ScHfCo (C2/m, #12) was studied in DFT (r2SCAN), where its maximum local spin magnetic moment μ$_{spin}$ within a sphere equals 0.93 μ_B. LiB$_{13}$C$_{2}$ (Imma, #74) was studied in DFT (r2SCAN), where its shear modulus equals 87.5 GPa, its Young's modulus equals 230 GPa, its Poisson's ratio (μ) equals 0.31, its crystallographic density D$_{x}$ equals 2.32 g/cm3, its bulk modulus (K) equals 206 GPa and its universal anisotropy equals 14. Within DFT (r2SCAN), Ba$_{2}$Sr$_{2}$La$_{2}$Cu$_{6}$O$_{13}$ (Fmm2, #42) is found to have a pressure coefficient of the band gap dE_g/dP of 8.0 meV/GPa, a theoretical bandgap volume deformation potential α$_{V}$ of -0.86 eV, a log-log slope of magnetic moment versus volume of 1.66 and a bulk modulus (K) of 108 GPa. Within r2SCAN+rVV10, Pt$_{2}$Te$_{3}$ (R$\bar{3}$c, #167) is found to have an average Bader charge of Pt of -0.43 e and an average Bader charge of Te of 0.29 e. Within DFT (r2SCAN), LiPaIr (P4/nmm) is found to have an EFG tensor eigenvalue V$_{zz}$ for Li of -0.06 ×10²¹ V/m², a quadrupole asymmetry parameter for lithium of 0.00, a Li quadrupolar coupling magnitude of 0.062 MHz and a frequency of the uppermost Li NQR line of 0.031 MHz. Within r2SCAN+U, LiMo$_{2}$O$_{3}$(PO$_{4}$)$_{2}$ (P2$_{1}$/m, #11) is found to have a Mo 4d PDOS per atom integrated over occupied states of 3.4, an occupied Mo 4d band center relative to the valence band maximum of -5.09 eV, a P 3p PDOS per atom integrated over occupied states of 1.0, an occupied P 3p band center relative to the valence band maximum of -6.23 eV, an O 2p PDOS per atom integrated over occupied states of 4.9 and an occupied O 2p band center relative to the valence band maximum of -3.93 eV. Within DFT (r2SCAN), CaPd3F9 (Cc) is found to have a pressure coefficient of the band gap dE_g/dP of -33.1 meV/GPa, a theoretical bandgap volume deformation potential α$_{V}$ of 1.32 eV, a theoretical a$_{V}$ (lowest direct gap) of 1.07 eV, a log-log slope of magnetic moment versus volume of -0.09 and a bulk modulus (K) of 40.0 GPa. In4SnBi (Pmma) was studied in DFT (r2SCAN), where its Sn 5p PDOS per atom integrated over occupied states equals 2.5, its occupied Sn 5p band centre relative to E$_{F}$ equals -2.68 eV, its Bi 6s PDOS per atom integrated over occupied states equals 1.7, its occupied Bi 6s band centre relative to E$_{F}$ equals -10.72 eV, its Bi 6p PDOS per atom integrated over occupied states equals 3.1 and its occupied Bi 6p band centre relative to E$_{F}$ equals -2.67 eV. PbEu2SnTe4 (P4/mmm) was studied in r2SCAN+rVV10, where its Pb 6s PDOS per atom integrated over occupied states equals 1.9, its occupied Pb 6s band center relative to the valence band maximum equals -8.50 eV, its Pb 6p PDOS per atom integrated over occupied states equals 1.8, its Eu 5d PDOS per atom integrated over occupied states equals 1.4, its Eu 4f PDOS per atom integrated over occupied states equals 6.9 and its occupied Eu 4f band center relative to the valence band maximum equals -0.15 eV. Within DFT (r2SCAN), Zn$_{4}$ZrTiO$_{8}$ (C2/m, #12) is found to have a shear modulus of 62.3 GPa, a Young's modulus of 166 GPa, a Poisson's ratio (μ) of 0.33, a crystallographic density D$_{x}$ of 5.54 g/cm3, a bulk modulus (K) of 165 GPa and a universal anisotropy of 0.85. Mg$_{2}$CuIn$_{3}$ (Cmcm, #63) was studied in DFT (r2SCAN), where its Im ε$_{inter}$ at ħω = 0.5 eV equals 145, its Im ε$_{inter}$ at ħω = 0.75 eV equals 71, its Im ε$_{inter}$ at ħω = 1 eV equals 47, its Im ε$_{inter}$ at ħω = 1.25 eV equals 40, its Im ε$_{inter}$ at ħω = 1.5 eV equals 39 and its Im ε$_{inter}$ at ħω = 2 eV equals 21. Within r2SCAN shifted to the HSE06 gap, Pb3Zr2TiO9 (P3m1) is found to have a long-wavelength limit of the optical refractive index n$_{∞}$ of 2.35, a high-frequency dielectric constant ε$_{∞}$ of 5.54, a real part of the complex refractive index at 589 nm of 2.44, an optical anisotropy Δn in the long-wavelength limit of 0.050, a birefringence at a wavelength of 589 nm of 0.062 and an Abbe number of 21. Within DFT (r2SCAN), Co$_{2}$Ni$_{3}$Pt$_{3}$ (Immm, #71) is found to have a C$_{44}$ of 102 GPa, a C$_{55}$ of 120 GPa and a C$_{66}$ of 154 GPa. C$_{28}$H$_{36}$S$_{2}$ (P$\bar{1}$, #2) was studied in r2SCAN+rVV10, where its volume per atom equals 8.5 Å^3/atom. SrMg$_{2}$In$_{9}$ (P4/mmm, #123) was studied in DFT (r2SCAN), where its NN In–In separation equals 3.20 Å, its shortest Mg–In distance equals 3.20 Å and its shortest Sr–In distance equals 3.32 Å. Ca2Pt4Si3Sb (P-4m2) was studied in DFT (r2SCAN), where its Pt 5d PDOS per atom integrated over occupied states equals 9.1, its occupied Pt 5d band centre relative to E$_{F}$ equals -4.21 eV, its Si 3p PDOS per atom integrated over occupied states equals 3.0, its occupied Si 3p band centre relative to E$_{F}$ equals -4.12 eV, its Sb 5s PDOS per atom integrated over occupied states equals 1.6 and its occupied Sb 5s band centre relative to E$_{F}$ equals -10.42 eV. HfCo4Sn6 (I-42m) was studied in DFT (r2SCAN), where its volume per atom equals 18.3 Å^3/atom. In experiments on NaBa2OsO6 (Fm-3m), the Curie temperature is 7 K (double perovskite) and the Curie-Weiss temperature is -10 K (double perovskite). Within DFT (r2SCAN), NaBa$_{2}$OsO$_{6}$ (Fm$\bar{3}$m, #225) is found to have a Curie temp. of 138 K, a T$_{MFA}$ of 216 K, a Weiss temperature θ$_{W}$ of 216 K and a spin-wave bandwidth of 183 meV. EuMgNiH4 (P213) was studied in DFT (r2SCAN), where its average Bader charge of Eu equals 1.42 e, its average Bader charge of Mg equals 1.61 e, its average Bader charge of Ni equals -0.53 e and its average Bader charge of H equals -0.63 e. La$_{2}$TeO$_{6}$ (lanthanum orthotellurate) (P2$_{1}$2$_{1}$2$_{1}$, #19) was studied in DFT (r2SCAN), where its Te 5p PDOS per atom integrated over occupied states equals 1.2, its occupied Te 5p band center relative to the valence band maximum equals -4.66 eV, its O 2p PDOS per atom integrated over occupied states equals 4.9 and its occupied O 2p band center relative to the valence band maximum equals -1.69 eV. MnGa$_{2}$PoO$_{8}$ (Cmmm, #65) was studied in DFT (r2SCAN), where its net magnetization equals 0.00 μB per atom. Within DFT (r2SCAN), VCuAu$_{2}$ (P4/mmm, #123) is found to have a shortest Cu–Au distance of 2.70 Å and a shortest V–Au distance of 2.80 Å. AgBiF$_{4}$ (P4/mmm, #123) was studied in DFT (r2SCAN), where its basal-plane hole effective mass equals 13 m0 and its hole effective mass along c equals 11 m0. Within r2SCAN+rVV10, RbPbPSe$_{4}$ (P2$_{1}$/m, #11) is found to have a Rb 4p PDOS per atom integrated over occupied states of 6.0, an occupied Rb 4p band center relative to the valence band maximum of -10.52 eV, a Pb 6s PDOS per atom integrated over occupied states of 2.0, an occupied Pb 6s band center relative to the valence band maximum of -6.80 eV, a Pb 6p PDOS per atom integrated over occupied states of 1.5 and a P 3p PDOS per atom integrated over occupied states of 2.9.